{"compound": "reaction Mo((CH3)3CN)2Cl2* → Mo((CH3)3CN)2Cl* + Cl* on Mo(110) precovered with 9.1 NH per nm²", "system": "simulation cell of 1.75 nm² in the surface plane", "method": "harmonic transition-state theory on RPBE//rev-vdW-DF2", "remark": "the layer has a lower arrangement that the search missed; the barrier may be far too high, as the path may not begin at the reactant's lowest pose; no saddle was found on the path; may be too fast, as any rise to the separated fragments isn't counted", "log10 of the reaction probability per collision from the gas (300 °C, if the layer doesn't block it)": -15.3}
{"compound": "reaction Rh(cod)(Cp)* → Rh(cyclo[CCHCHCHCH])(cod)* + H* on Rh(211) precovered with 7.3 CO per nm²", "system": "1.78 nm² cell, cod: 1,5-cyclooctadiene", "method": "harmonic transition-state theory on RPBE//rev-vdW-DF2", "remark": "may be too fast, as any rise to the separated fragments isn't counted", "log10 of the reaction probability per collision from the gas (300 °C, if the layer doesn't block it)": -39.6}